Formula  Symmetry  Functional  Remark  Energy of formation [eV/atom]
Ni2TeO6  P42/mnm  PW91  doubtful: it includes the strain energy of another functional's geometry  -0.85
MnZn2Te3  Imm2  PBE  not the ground state  -0.34
PbGeBr4  C2/m  PET-OMat-S (machine-learned potential)  -  -0.77
KBiO2  P4mm  SevenNet-l3i5 (machine-learned potential)  doubtful: it relaxed to a cell whose proportions differ from the given one's by over 8%  -1.15
Cd4Hg2S3Se3  P3m1  MACE-MPA-0 (machine-learned potential)  -  -0.48
ordered Cd0.5Hg0.5Se  P3m1  optB88-vdW  doubtful: it includes the strain energy of another functional's geometry  -0.33
TiPt  R-3m  PBE  -  -0.57
TiBiAl2O6  R3  PBE  doubtful: it includes the strain energy of another functional's geometry  -2.35